First-principles data

Al2GaCuIr2Ti3(010) slab (Amm2, #38), 6.2 Å thin film
functional: DFT-r2SCAN
average DOS within approximately ±0.2 eV of the Fermi level: 0.721 states/eV per atom

PtLaSbO6 (P312, #149)
functional: vdW-DF2
remark: doubtful
hole effective mass (harmonic mean over directions): 2.455 m0

PdNiGe (P4/nmm), As substituting for Ni, 1 in 8
functional: DFT-PBEsol
average DOS within approximately ±0.4 eV of the Fermi level: 0.450 states/eV per atom

V3TiN (P4/mmm, #123)
functional: DFT-r2SCAN
average DOS within approximately ±0.4 eV of the Fermi level: 0.894 states/eV per atom

InTe-II
functional: DFT-PBEsol
remark: doubtful: the k-mesh, or the interpolation on it, may be too coarse
average DOS within approximately ±0.4 eV of the Fermi level: 0.455 states/eV per atom

LaNiAl4Ge2 (R-3m), (10-10) surface, 5.9 Å film
functional: MS0
remark: doubtful: it includes the strain energy of another functional's geometry
surface energy: 1.44 J/m²

Co2MoTi3SiGe2 (Pm, #6)
functional: DFT-r2SCAN
remark: doubtful: the cell and its end members may not have kept one structure
E_mix (ref. Ti3MoCo2Si3 and Ti3MoCo2Ge3, both Amm2): 12.47 meV atom⁻¹

Co2Ge(100) slab (Pnma, #62), 7.4 Å thin film
functional: HISS
average DOS within approximately ±0.2 eV of the Fermi level: 0.192 states/eV per atom
spin polarization ratio near the Fermi energy: 42.85 %
largest on-site spin moment: 1.969 Bohr magnetons

AlIn3SbAs3 (Amm2, #38)
functional: DFT-r2SCAN
ρ: 5.207 g/cc
average nearest-neighbour interatomic distance: 2.576 Å
a-axis lattice constant: 4.342 Å
unit cell dimension b: 8.638 Å
c: 12.21 Å
average distance between Sb and its 4 nearest neighbours: 2.727 Å

ceria (CeO2) (Fm-3m, #225)
functional: DFT-PBEsol
a-axis lattice constant: 5.398 Å
experiment: a = 5.41 Å (fluorite, X-ray diffraction)

GaIn2La3(10-10) slab (P-3m1, #164), 18.8 Å thin film
functional: DFT-r2SCAN
surface energy: 0.90 J/m²

monoclinic WMgO4, titanium replacing tungsten (Ti_W), 1 out of 8
functional: r2SCAN+D3(BJ)
computed largest Eg near the Fermi energy: 2.463 eV
computed HOMO-LUMO gap: 0.990 eV
experiment: undoped WMgO4 (wolframite, P2/c): band gap = 4.06 eV (direct, optical absorption)

Co5Fe2Ge (Pbam, #55)
functional: DFT-r2SCAN
remark: doubtful: it relaxed to a cell whose proportions differ from the given one's by over 8%
formation energy per atom: -0.08 eV/atom

Ag2CuTaTe4 (P-42m), Cd substituting for Cu, 1 in 4
functional: MACE-MPA-0 (machine-learned potential)
substitution energy E_sub: 0.01 eV

AgS2 (Fmmm, #69), freestanding sheet, layer number N = 1
functional: MVS
EA: 5.28 eV

SnCuZr(11-20) slab (P63mc, #186), 4.4 Å thin film
functional: r2SCAN+D3(BJ)-ATM
workfunction: 4.25 eV

TaHfC2 (P4/nmm, #129)
functional: DFT-PBEsol
a-axis lattice constant: 3.196 Å
c: 9.027 Å
ρ: 13.81 g/cc
average nearest-neighbour interatomic distance: 2.218 Å
minimum distance between any two atoms: 2.194 Å
experiment: Ta0.5Hf0.5C (alloy, rock salt, Fm-3m): density = 13.6 g/cm³ (X-ray diffraction)

CeBr3 (P63/m), (10-10) surface, 13.8 Å film
functional: DFT-r2SCAN
largest on-site spin moment: 0.984 Bohr magnetons

Au2CuTe4(110) slab (C2/m, #12), 7.9 Å thin film
functional: DFT-HSE06
average DOS within approximately ±0.2 eV of the Fermi level: 0.293 states/eV per atom

Ra2Si (Fm-3m, #225), germanium replacing silicon (Ge_Si), 1 out of 8
functional: DFT-PBEsol
average DOS within approximately ±0.4 eV of the Fermi level: 0.578 states/eV per atom

Ga2In2N3As(11-20) slab (P3m1, #156), 8.9 Å thin film
functional: DFT-HSE06
computed band-gap energy: 0.52 eV

Ga3Zn3V (R-3m, #166)
functional: DFT-PBEsol
average DOS within approximately ±0.4 eV of the Fermi level: 0.285 states/eV per atom
VRH shear modulus G: 64.56 GPa
modulus of elasticity (Hill average): 160.9 GPa
c11: 217.2 GPa
c12: 68.34 GPa
c13: 49.36 GPa

Sc2MgO(11-20) slab (R3m, #160), 8.0 Å thin film
functional: MACE-MPA-0 (machine-learned potential)
surface energy: 1.11 J/m²

Cd4ZnSSe4 (R3m), (11-20) surface, 6.3 Å film
functional: DFT-HSE06
average nearest-neighbour interatomic distance: 2.517 Å
height difference between the highest and lowest nuclei in the film: 4.698 Å
minimum distance between any two atoms: 2.394 Å